Computed values

- Cs2PbO3 (space group Cmcm), +1% biaxial strain in the (001) plane: PBEsol (remark: doubtful) m$_h$* (harmonic average over directions) 2.595 m_0
- Ga$_4$Te$_3$S (space group Cmmm, orthorhombic): PET-OMAD-S (machine-learned potential) lowest Γ-point phonon frequency excluding acoustic modes (imaginary reported as negative) -46.72 cm^-1